At the ωB97M-V//ωB97X-D3(BJ) level, the gas-phase dissociation Pt(O2CH)⁻ (rearranged) → Pt + O2CH⁻ (remark: not checked against measurements; a ground state's spin is unsure) shows a dissociation energy D_0 of 1.71 eV.